- Mo substituting for Al at the Σ5 (310)[001] symmetric tilt grain boundary in θ-CuAl2, 1.1 at/nm² of solute: PBEsol (remark: not checked against measurements; may include another fault beside the boundary) energy of segregation from the same kind of site in bulk CuAl2 to the most stable site (negative if bound) -0.53 eV